Simulation summary

| Compound | Space group | Theory | Mean distance from Na to its 5 nearest neighbours [Å] | Mean distance from Li to its 5 nearest neighbours [Å] |
|---|---|---|---|---|
| NaLiSi<sub>4</sub>N<sub>6</sub> | Cm | PBEsol | 2.405 | 2.341 |